DFT results

tetragonal ZnAl₆As₄Se₄ [I4̄2m, No. 121], Be_{Al} / the study of a defect (r²SCAN+rVV10, against HSE06's band edges, with one trapped carrier's self-interaction removed) / E_f(defect) at EF = (EV + EC)/2 for the most favorable chemical potentials 0.62 eV
Be2AlGeSiN5 [Cc], B on Si's site / the study of a defect (r²SCAN, against HSE06's band edges, with one trapped carrier's self-interaction removed) / E_f(defect) at EF = (EV + EC)/2 for the most favorable chemical potentials 0.69 eV